First-principles data

Formula, System, Functional, Shortest bond length between an N atom of the adsorbate and an Ir atom of the surface [Å], "Length of the shortest N-H···O H-bond, measured from the adsorbate H atom to the acceptor [Å]", Largest change in N–H bond distance upon adsorption [Å], Largest Δd(N-N) on adsorption [Å]
"N2H4 adsorbed on Ir(111), with a quarter layer of O in fcc hollows (2×2)", "coverage 0.98 per nm², intact", r2SCAN+rVV10, 2.13, 2.08, 0.009, 0.005